VB3O6 in P2_1/m, #11 / r²SCAN+U / theoretical density: 2.61 g cm⁻³ / E_compound − E_competing phases: 133 meV atom⁻¹
LuCu2ScS4 in Pm, #6 / DFT (r2SCAN) / theoretical density: 5.27 g cm⁻³ / E_compound − E_competing phases: 3 meV atom⁻¹ / crystal binding energy relative to isolated atoms: 5.02 eV per atom